Computed values

crystal & space group & theory & remark & result \\
\hline
Co$_4$MgP$_{12}$O$_{36}$ & P1, triclinic & r2SCAN & the magnetic order is undecided & site magnetic moment (max.) 2.98 Bohr magnetons; magnetization 0.27 T; absolute spin polarisation at the Fermi level 100 %; ferromagnetic stabilization energy relative to the lowest competing magnetic order 1 meV per magnetic atom \\
Cs4CaCl6 & R-3c & r2SCAN+rVV10 & - & calculated E$_{gap}$ 5.5 eV \\
La3Ni2Sn3 & Cmcm & r2SCAN & - & G 33 GPa; E-modulus 86 GPa \\
Y$_{10}$Ge$_3$Si$_3$ & P$\bar{6}$2m, hexagonal & r2SCAN & - & formation energy per atom -0.9 eV per atom \\